We ran r2SCAN on Sr$_2$PdZn$_3$Sn$_4$ (No. 115) and found that its ρλ along the worst axis is 34.9 ×10⁻¹⁶ Ω m².
When V$_3$Co$_3$Pt$_2$ (No. 47) is calculated with r2SCAN, the ρλ along the worst axis is 12.6 ×10⁻¹⁶ Ω m² and the current spin polarization is -12 %.
When YScAg (I4mm) is calculated with r2SCAN, the ρλ along the worst axis is 47.8 ×10⁻¹⁶ Ω m² and the current spin polarization is -30 %.
When ordered Ba$_{0.5}$Sr$_{0.5}$CuGe (No. 164) is calculated with r2SCAN, the ρλ along the worst axis is 64.9 ×10⁻¹⁶ Ω m².
When HfCo$_5$B$_2$ (No. 71) is calculated with r2SCAN, the ρλ along the worst axis is 18.3 ×10⁻¹⁶ Ω m² and the current spin polarization is 27 %.
When Nb5Mo4Ir (P4/mmm) is calculated with r2SCAN, the ρλ along the worst axis is 17.6 ×10⁻¹⁶ Ω m².
When PdCuAg$_2$ (No. 51) is calculated with r2SCAN, the ρλ along the worst axis is 11.6 ×10⁻¹⁶ Ω m².
When Ta$_3$AlB$_4$ (No. 47) is calculated with r2SCAN, the ρλ along the worst axis is 19.2 ×10⁻¹⁶ Ω m².
When V$_3$Rh (No. 71) is calculated with r2SCAN, the ρλ along the worst axis is 14.8 ×10⁻¹⁶ Ω m².
When ZrNi$_2$Si$_2$ (No. 129) is calculated with r2SCAN, the ρλ along the worst axis is 28.9 ×10⁻¹⁶ Ω m².
When CoAu$_3$Zn$_4$ (No. 123) is calculated with r2SCAN, the ρλ along the worst axis is 18.4 ×10⁻¹⁶ Ω m².
We ran r2SCAN on Pd$_6$Pt$_2$Al (No. 136) and found that its ρλ along the worst axis is 9.96 ×10⁻¹⁶ Ω m².